Simulation summary

When a (10-10) slab of alpha-Ti3SiC2 is calculated with DFT-r2SCAN, the adsorption energy of H by r2SCAN is -0.10 eV. Experimentally, Al2O3 (R-3c) has a band gap of 9.0 eV (α (corundum), approximate value). When α-Al2O3 is calculated with DFT-r2SCAN, the calculated band gap is 7.19 eV. When NbO (Pm-3m) is measured, the density is 7.3 g/cm³ (cubic, theoretical density) and the cohesive energy is 7.3 eV per atom (heat of atomization of crystalline solid). When NbO (space group Pm-3m, #221) is calculated with r²SCAN+rVV10, the density is 7.28 g/cm³, the energy above competing phases is -49 meV/atom, the cohesive energy is 7.07 eV/atom and the states at Fermi level is 0.35 per eV per atom. When PtAsP (space group P213, #198) is calculated with DFT-HSE06, the complexity factor of the holes in HSE06 is 7.6, the hole mass in HSE06, in the lightest direction is 0.22 mₑ, the hole mass in HSE06, in the heaviest direction is 0.22 mₑ, the least vertical distance from the holes' band to the next, near its edge, in HSE06 is 0.60 eV, the assured complexity factor of the holes in HSE06 is 7.6 and the assured density-of-states mass of the holes in HSE06 is 0.87 mₑ. When interstitial Ag in rhombohedral BiAlO3 (space group R3c) is calculated with r²SCAN, against HSE06's band edges, the defect's donor level, below the conduction-band bottom is 0.54 eV, the defect's acceptor level, above the valence-band top is 3.60 eV and the defect's deepest level, from the nearer band edge is 1.75 eV. We ran DFT-r2SCAN on Y9Ga5S21 (space group P63, #173) and found that its density is 4.07 g/cm³, its energy above competing phases is 32 meV/atom and its cohesive energy is 5.05 eV/atom. We ran DFT-r2SCAN on a (100) slab of Zr2CuAs (space group P21/m, #11) and found that its work function is 4.13 eV. When Na on Sr's site in brownmillerite Sr2In2O5 (space group Ima2) is calculated with r²SCAN, against HSE06's band edges, the defect's deepest level, from the nearer band edge is 0.35 eV, the defect's acceptor level, above the valence-band top is 0.35 eV, the defect's classical barrier to capture is 0.40 eV and the peak energy of the acceptor's emission is 1.14 eV.